DFT results

Crystal	Space group	Theory	Calculated band-gap energy [eV]
Al4AsP3	P-43m, cubic	GW (G0W0@PBE)	1.9
NiPdSi	P3m1, trigonal	LDA	0.0